Simulation summary

Ca4HfTi3Si4O20 in P-1, gap: G0W0, wavelength: 266, thickness: 500
functional: G₀W₀@r2SCAN
calculated band gap by G0W0 to which the spectrum is moved: 5.63 eV

Ta2O3Cl3 in P4/mmm, gap: G0W0, wavelength: 589, thickness: 500
functional: G₀W₀@r2SCAN
calculated band gap by G0W0 to which the spectrum is moved: 2.64 eV
calculated band gap by G0W0: 2.64 eV

Ca3LiMg5P5S in P3m1
functional: G₀W₀@r2SCAN
calculated band gap by G0W0 to which the spectrum is moved: 2.68 eV
calculated band gap by G0W0: 2.68 eV

K6O8Xe in P-1
functional: G₀W₀@r2SCAN
calculated band gap by G0W0 to which the spectrum is moved: 3.87 eV
calculated band gap by G0W0: 3.87 eV